| Crystal | Symmetry | Case | Method | Remark | Formation energy [eV] |
|---|---|---|---|---|---|
| Cd3HgS4 | P3m1 | neutral S vacancy (site 3 of 4), 32-atom cell, from the pure elements | PBEsol | - | 2.83 |
| B2CSe | R3m | neutral Se vacancy, 28-atom cell, from the pure elements | PBE | - | 0.41 |
| Cu2Al3 | P-1 | neutral Cu vacancy, 35-atom cell, Cu-rich | PET-OMAD-S (machine-learned potential) | - | 0.86 |
| tetragonal molybdenum digermanide | - | neutral Ge monovacancy, 27-atom cell, Ge-rich growth conditions | r2SCAN | doubtful: it includes the strain energy of another functional's geometry | 1.94 |